r2SCAN on HSE06 geometries run on rock salt MgO, zinc replacing magnesium (Zn_Mg), charge +1, spin 1/2, about D2h symmetry, nucleus: Mg with 6 O at 2.07 to 2.13 Å, 2.13 Å from the atom with the most spin, mean of 4 alike (remark: the isotropic part lacks core polarization) finished: A_iso(²⁵Mg) = 0.96 MHz, anisotropic ²⁵Mg hyperfine coupling constant b (A∥ = a + 2b) = 0.05 MHz